Computed values

According to PET-OMat-S (machine-learned potential), P$_\text{As}$ (next to 3 Hf and 3 Mn) in trigonal MnHfAs$_2$ (P-3m1) (1 in 16) has a substitution energy of -0.4 eV.

According to DFT-r2SCAN, Ge$_\text{Al}$ in tetragonal HfRh$_4$Zn$_2$Al (P4/mmm) (1 in 4) has a substitution energy of 0.9 eV.

At the DFT-r2SCAN level, In$_\text{Ga}$ in trigonal Sr$_3$Ga$_3$Si$_2$SbO$_{14}$ (P321) (1 in 6) shows a substitution energy of 1.2 eV.

At the PET-OMat-S (machine-learned potential) level, Hg$_\text{Zn}$ in tetragonal ordered Cd$_{0.5}$Zn$_{0.5}$O (P-4m2) (1 in 8) shows a substitution energy of 2.6 eV.